Simulation summary

| Crystal | Case | Method | Remark | Result |
|---|---|---|---|---|
| amorphous mixed oxide of indium, gallium and zinc in the atomic proportions 3:1:2 | O atom (bonded to 3 In and 1 Zn; 2.82 Å from the defect) at an O vacancy (charge +2; the missing O was bonded to 1 In, 2 Ga and 1 Zn; nearest metals Zn at 2.2 Å, Ga at 2.3 Å, Ga at 2.4 Å, In at 2.5 Å and Zn at 3.4 Å) | LAK on r2SCAN geometries | such values missed their lab check; a learned potential made the glass | electric quadrupole coupling constant C_Q of the O-17 nucleus -2.85 MHz |
| amorphous InGaO_x (In/Ga = 1/5) | O atom (bonded to 1 In and 2 Ga; 2.40 Å from the defect) at an O vacancy holding one H (charge -1; as H on metal; the missing O was bonded to 1 In and 2 Ga; nearest metals Ga at 1.6 Å, In at 1.7 Å, Ga at 2.2 Å, Ga at 3.3 Å and In at 3.4 Å) | r²SCAN | such values missed their lab check; a learned potential made the glass; metals trap two of the electrons, and in HSE06 such forms are almost never as stable as charge +1; includes a lasting rearrangement of the glass | electric quadrupole coupling constant C_Q of the O-17 nucleus 5.96 MHz; electric field gradient asymmetry parameter 0.74 |
| amorphous GaZnO_x (Ga/Zn = 1/1) | O atom (bonded to 4 Zn; 2.67 Å from the defect) at interstitial H (charge -1; as H on metal; nearest metals Ga at 1.5 Å, Zn at 2.1 Å, Ga at 2.7 Å, Zn at 2.9 Å and Ga at 3.1 Å) | LAK on r2SCAN geometries | such values missed their lab check; a learned potential made the glass; usually not the lowest form at this charge | electric quadrupole coupling constant C_Q of the O-17 nucleus 3.10 MHz |
| amorphous InZnO_x (In/Zn = 2/1) | O atom (bonded to 3 In and 1 Zn; 3.46 Å from the defect) at an O vacancy holding two H (charge +2; as one H on metal and a hydroxyl; the missing O was bonded to 4 In; nearest metals In at 2.1 Å, In at 2.3 Å, In at 2.3 Å, In at 2.7 Å and Zn at 3.7 Å) | r²SCAN | such values missed their lab check; a learned potential made the glass | electric quadrupole coupling constant C_Q of the O-17 nucleus 1.73 MHz; electric field gradient asymmetry parameter 0.89 |
| amorphous mixed oxide of indium, gallium and zinc in the atomic proportions 1:2:1 | O atom (bonded to 1 In and 2 Ga; 2.63 Å from the defect) at an O vacancy (charge 0; the missing O was bonded to 1 In and 3 Ga; nearest metals Ga at 1.4 Å, In at 2.0 Å, Ga at 2.3 Å, Ga at 2.6 Å and Ga at 3.5 Å) | LAK on r2SCAN geometries | such values missed their lab check; a learned potential made the glass | electric quadrupole coupling constant C_Q of the O-17 nucleus -4.42 MHz |
| amorphous InZnO_x (In/Zn = 1/5) | O atom (bonded to 4 Zn at 1.90 to 2.01 Å), sample 6, generated by quenching, no defect introduced | HSE06 on r2SCAN geometries | such values missed their lab check; a learned potential made the glass | electric quadrupole coupling constant C_Q of the O-17 nucleus 0.98 MHz |
| amorphous mixed oxide of indium, gallium and zinc in the atomic proportions 1:4:1 | O atom (bonded to 2 Ga and 1 Zn; 3.65 Å from the defect) at interstitial H (charge -1; as a hydroxyl; nearest metals Zn at 2.7 Å, In at 2.7 Å, In at 3.1 Å, Zn at 3.2 Å and Ga at 3.3 Å) | LAK on r2SCAN geometries | such values missed their lab check; a learned potential made the glass; metals trap two of the electrons, and in HSE06 such forms are almost never as stable as charge +1 | electric quadrupole coupling constant C_Q of the O-17 nucleus 4.49 MHz |
| amorphous mixed oxide of indium, gallium and zinc in the atomic proportions 1:1:2 | O atom (bonded to 1 In, 1 Ga and 2 Zn; 2.39 Å from the defect) at an O vacancy with one H 3.1 Å away (charge -1; as H on metal; the missing O was bonded to 1 In, 1 Ga and 2 Zn; the metals nearest to the vacant site are In at 1.7 Å, In at 2.1 Å, Zn at 2.2 Å, Ga at 2.7 Å and Zn at 3.2 Å) | r²SCAN | such values missed their lab check; a learned potential made the glass; metals trap two of the electrons, and in HSE06 such forms are almost never as stable as charge +1; includes a lasting rearrangement of the glass | electric quadrupole coupling constant C_Q of the O-17 nucleus 3.22 MHz; electric field gradient asymmetry parameter 0.35 |
| amorphous Ga2O3 | O atom (bonded to 3 Ga; 3.53 Å from the defect) at interstitial H (charge +1; as a hydroxyl; nearest metals Ga at 2.4 Å, Ga at 2.7 Å, Ga at 3.1 Å, Ga at 3.3 Å and Ga at 3.3 Å) | HSE06 on r2SCAN geometries | such values missed their lab check; a learned potential made the glass | electric quadrupole coupling constant C_Q of the O-17 nucleus 6.55 MHz |
| amorphous InZnO_x (In/Zn = 1/3) | O atom (bonded to 2 In and 2 Zn; 3.10 Å from the defect) at interstitial H (charge +1; as a hydroxyl; nearest metals Zn at 2.3 Å, Zn at 2.5 Å, In at 2.8 Å, In at 2.8 Å and In at 3.0 Å) | HSE06 on r2SCAN geometries | such values missed their lab check; a learned potential made the glass; includes a lasting rearrangement of the glass | electric quadrupole coupling constant C_Q of the O-17 nucleus 3.59 MHz |
| amorphous InGaO_x (In/Ga = 1/2) | O atom (bonded to 1 In and 2 Ga; 2.61 Å from the defect) at an O vacancy holding one H (charge +1; as H on metal; the missing O was bonded to 1 In and 3 Ga; nearest metals Ga at 1.9 Å, Ga at 1.9 Å, Ga at 2.4 Å, In at 2.7 Å and Ga at 3.2 Å) | r²SCAN | such values missed their lab check; a learned potential made the glass | electric quadrupole coupling constant C_Q of the O-17 nucleus 5.55 MHz; electric field gradient asymmetry parameter 0.47 |
| amorphous InGaO_x (In/Ga = 2/1) | O atom (bonded to 3 In; 3.64 Å from the defect) at an O vacancy holding one H (charge +1; as H on metal; the missing O was bonded to 2 In and 1 Ga; nearest metals In at 1.9 Å, Ga at 2.0 Å, In at 2.5 Å, In at 3.4 Å and In at 3.4 Å) | LAK on r2SCAN geometries | such values missed their lab check; a learned potential made the glass | electric quadrupole coupling constant C_Q of the O-17 nucleus 5.04 MHz |
| amorphous InZnO_x (In/Zn = 1/2) | O atom (bonded to 2 In and 2 Zn; 2.63 Å from the defect) at an O vacancy holding two H (charge +2; as one H on metal and a hydroxyl; the missing O was bonded to 2 In and 2 Zn; nearest metals In at 2.1 Å, Zn at 2.1 Å, Zn at 2.4 Å, In at 2.8 Å and Zn at 3.0 Å) | r²SCAN | such values missed their lab check; a learned potential made the glass | electric quadrupole coupling constant C_Q of the O-17 nucleus 2.17 MHz; electric field gradient asymmetry parameter 0.80 |
| amorphous InZnO_x (In/Zn = 5/1) | O atom (bonded to 4 In; 2.97 Å from the defect) at an O vacancy holding one H (charge -1; as H on metal; the missing O was bonded to 3 In; nearest metals In at 1.7 Å, In at 1.9 Å, In at 2.3 Å, Zn at 3.0 Å and In at 3.8 Å) | r²SCAN | such values missed their lab check; a learned potential made the glass; it may ionize in a larger cell; metals trap two of the electrons, and in HSE06 such forms are almost never as stable as charge +1 | electric quadrupole coupling constant C_Q of the O-17 nucleus 2.45 MHz; electric field gradient asymmetry parameter 0.84 |
| amorphous InGaO_x (In/Ga = 3/1) | O atom (neighbours In at 2.08 Å (which has 5 O), In at 2.12 Å (5 O), In at 2.12 Å (5 O); 2.68 Å from the defect) at an O vacancy (charge +2; the missing O was bonded to 3 In; nearest metals In at 2.4 Å, In at 2.6 Å, In at 2.8 Å, In at 2.8 Å and Ga at 2.9 Å) | LAK on r2SCAN geometries | such values missed their lab check; a learned potential made the glass | electric quadrupole coupling constant C_Q of the O-17 nucleus 5.73 MHz; electric field gradient asymmetry parameter 0.13 |
| amorphous mixed oxide of indium, gallium and zinc in the atomic proportions 3:2:1 | O atom (bonded to 3 In and 1 Zn; 3.64 Å from the defect) at an O vacancy (charge +2; the missing O was bonded to 1 In, 1 Ga and 1 Zn; nearest metals Ga at 2.1 Å, Zn at 2.1 Å, In at 2.2 Å, Ga at 3.1 Å and Ga at 3.3 Å) | LAK on r2SCAN geometries | such values missed their lab check; a learned potential made the glass | electric quadrupole coupling constant C_Q of the O-17 nucleus 2.32 MHz |
| amorphous In-Ga-Zn oxide (In:Ga:Zn = 3:1:1) | O atom (bonded to 3 In; 2.67 Å from the defect) at an O vacancy with one H 2.9 Å away (charge -1; as H on metal; the missing O was bonded to 2 In, 1 Ga and 1 Zn; the metals nearest to the vacant site are In at 1.4 Å, Ga at 1.7 Å, In at 2.5 Å, Zn at 2.5 Å and In at 3.6 Å) | HSE06 on r2SCAN geometries | such values missed their lab check; a learned potential made the glass; metals trap two of the electrons, and in HSE06 such forms are almost never as stable as charge +1 | electric quadrupole coupling constant C_Q of the O-17 nucleus 6.20 MHz |
| amorphous GaZnO_x (Ga/Zn = 1/5) | O atom (bonded to 4 Zn; 3.15 Å from the defect) at an O vacancy holding one H (charge -1; as H on metal; the missing O was bonded to 5 Zn; nearest metals Zn at 2.0 Å, Zn at 2.0 Å, Zn at 2.2 Å, Zn at 2.4 Å and Zn at 2.5 Å) | r²SCAN | such values missed their lab check; a learned potential made the glass; it may ionize in a larger cell; metals trap two of the electrons, and in HSE06 such forms are almost never as stable as charge +1 | electric quadrupole coupling constant C_Q of the O-17 nucleus -3.43 MHz; electric field gradient asymmetry parameter 0.68 |
| amorphous Ga-Zn oxide (Ga:Zn = 2:1) | O atom (bonded to 2 Ga and 1 Zn at 1.81 to 2.05 Å), defect-free, quenched sample 6 | HSE06 on r2SCAN geometries | such values missed their lab check; a learned potential made the glass | electric quadrupole coupling constant C_Q of the O-17 nucleus 4.49 MHz |
| amorphous mixed oxide of indium, gallium and zinc in the atomic proportions 2:3:1 | O atom (bonded to 1 In and 2 Ga; 1.50 Å from the defect) at interstitial H (charge -1; as a hydroxyl; nearest metals Ga at 2.3 Å, Ga at 2.4 Å, In at 2.7 Å, In at 2.8 Å and In at 3.0 Å) | LAK on r2SCAN geometries | such values missed their lab check; a learned potential made the glass; metals trap two of the electrons, and in HSE06 such forms are almost never as stable as charge +1; includes a lasting rearrangement of the glass | electric quadrupole coupling constant C_Q of the O-17 nucleus 3.95 MHz |
| amorphous mixed oxide of indium, gallium and zinc in the atomic proportions 5:1:3 | O atom (bonded to 1 In and 3 Zn; 2.85 Å from the defect) at an O vacancy (charge 0; the missing O was bonded to 2 In and 2 Zn; nearest metals Zn at 1.5 Å, In at 1.9 Å, In at 2.0 Å, Zn at 2.9 Å and Zn at 3.5 Å) | HSE06 on r2SCAN geometries | such values missed their lab check; a learned potential made the glass; the structure isn't a minimum in HSE06 | electric quadrupole coupling constant C_Q of the O-17 nucleus 3.20 MHz |
| amorphous mixed oxide of indium, gallium and zinc in the atomic proportions 1:1:4 | O atom (bonded to 1 In and 3 Zn at 1.90 to 2.34 Å), sample 5, generated by quenching, no defect introduced | HSE06 on r2SCAN geometries | such values missed their lab check; a learned potential made the glass; the sign means little, as η is near 1 | electric quadrupole coupling constant C_Q of the O-17 nucleus -3.96 MHz |
| amorphous Ga-Zn oxide (Ga:Zn = 5:1) | O atom (bonded to 2 Ga and 1 Zn; 2.51 Å from the defect) at an O vacancy holding one H (charge +1; as H on metal; the missing O was bonded to 2 Ga and 1 Zn; nearest metals Ga at 1.6 Å, Zn at 2.3 Å, Ga at 2.8 Å, Ga at 2.8 Å and Ga at 3.2 Å) | LAK on r2SCAN geometries | such values missed their lab check; a learned potential made the glass | electric quadrupole coupling constant C_Q of the O-17 nucleus 5.21 MHz |
| amorphous Ga-Zn oxide (Ga:Zn = 1:2) | O atom (bonded to 1 Ga and 2 Zn at 1.86 to 1.94 Å), defect-free, quenched sample 7 | HSE06 on r2SCAN geometries | such values missed their lab check; a learned potential made the glass | electric quadrupole coupling constant C_Q of the O-17 nucleus 5.12 MHz |
| amorphous mixed oxide of indium, gallium and zinc in the atomic proportions 2:1:3 | O atom (bonded to 2 In and 2 Zn; 3.09 Å from the defect) at an O vacancy holding two H (charge +2; as one H on metal and a hydroxyl; the missing O was bonded to 3 In and 1 Zn; nearest metals In at 2.1 Å, In at 2.1 Å, Zn at 2.5 Å, In at 2.6 Å and Zn at 3.2 Å) | LAK on r2SCAN geometries | such values missed their lab check; a learned potential made the glass | electric quadrupole coupling constant C_Q of the O-17 nucleus -1.02 MHz |
| amorphous mixed oxide of indium, gallium and zinc in the atomic proportions 2:1:2 | O atom (bonded to 2 In and 1 Ga; 3.48 Å from the defect) at interstitial H (charge -1; as a hydroxyl; nearest metals Zn at 2.3 Å, Zn at 2.4 Å, In at 2.4 Å, Zn at 2.5 Å and Ga at 3.3 Å) | HSE06 on r2SCAN geometries | such values missed their lab check; a learned potential made the glass; it may ionize in a larger cell; metals trap two of the electrons, and in HSE06 such forms are almost never as stable as charge +1 | electric quadrupole coupling constant C_Q of the O-17 nucleus 5.53 MHz |
| amorphous In-Ga-Zn oxide (In:Ga:Zn = 2:1:1) | O atom (bonded to 2 In, 1 Ga and 1 Zn at 2.00 to 2.23 Å), defect-free, quenched sample 8 | HSE06 on r2SCAN geometries | such values missed their lab check; a learned potential made the glass | electric quadrupole coupling constant C_Q of the O-17 nucleus -2.25 MHz |
| amorphous mixed oxide of indium, gallium and zinc in the atomic proportions 1:3:6 | O atom (bonded to 2 Ga and 1 Zn; 3.81 Å from the defect) at an O vacancy with one H 4.0 Å away (charge -1; as H on metal; the missing O was bonded to 2 Ga and 2 Zn; the metals nearest to the vacant site are Ga at 1.3 Å, Zn at 1.8 Å, Zn at 2.0 Å, Zn at 3.1 Å and Ga at 3.6 Å) | HSE06 on r2SCAN geometries | such values missed their lab check; a learned potential made the glass; metals trap two of the electrons, and in HSE06 such forms are almost never as stable as charge +1; includes a lasting rearrangement of the glass | electric quadrupole coupling constant C_Q of the O-17 nucleus 4.54 MHz |
| amorphous InGaO_x (In/Ga = 1/1) | O atom (bonded to 2 In and 1 Ga at 1.79 to 2.17 Å), sample 6, generated by quenching, no defect introduced | r²SCAN | such values missed their lab check; a learned potential made the glass | electric quadrupole coupling constant C_Q of the O-17 nucleus 5.34 MHz; electric field gradient asymmetry parameter 0.40 |
| amorphous InGaZnO₄ | O atom (bonded to 2 In and 1 Ga; 2.58 Å from the defect) at an O vacancy with one H 2.7 Å away (charge -1; as H on metal; the missing O was bonded to 1 In and 3 Zn; the metals nearest to the vacant site are In at 1.4 Å, Zn at 2.2 Å, Zn at 2.4 Å, Zn at 3.0 Å and In at 3.2 Å) | LAK on r2SCAN geometries | such values missed their lab check; a learned potential made the glass; metals trap two of the electrons, and in HSE06 such forms are almost never as stable as charge +1; includes a lasting rearrangement of the glass | electric quadrupole coupling constant C_Q of the O-17 nucleus 3.32 MHz |
| amorphous mixed oxide of indium, gallium and zinc in the atomic proportions 4:1:1 | O atom (bonded to 1 In, 1 Ga and 1 Zn; 3.24 Å from the defect) at an O vacancy with one H 3.2 Å away (charge -1; as H on metal; the missing O was bonded to 2 In, 1 Ga and 1 Zn; the metals nearest to the vacant site are Ga at 1.5 Å, In at 1.9 Å, In at 2.1 Å, Ga at 3.7 Å and In at 3.8 Å) | r²SCAN | such values missed their lab check; a learned potential made the glass; it may ionize in a larger cell; metals trap two of the electrons, and in HSE06 such forms are almost never as stable as charge +1; includes a lasting rearrangement of the glass | electric quadrupole coupling constant C_Q of the O-17 nucleus 5.57 MHz; electric field gradient asymmetry parameter 0.23 |
| amorphous mixed oxide of indium, gallium and zinc in the atomic proportions 1:3:2 | O atom (neighbours Ga at 1.82 Å (which has 4 O), Ga at 1.88 Å (4 O), Zn at 1.96 Å (3 O); 2.97 Å from the defect) at an O vacancy (charge 0; the missing O was bonded to 1 In and 2 Zn; nearest metals Zn at 1.8 Å, In at 1.8 Å, Zn at 1.8 Å, In at 3.4 Å and In at 3.4 Å) | HSE06 on r2SCAN geometries | such values missed their lab check; a learned potential made the glass | electric quadrupole coupling constant C_Q of the O-17 nucleus 6.33 MHz; electric field gradient asymmetry parameter 0.35 |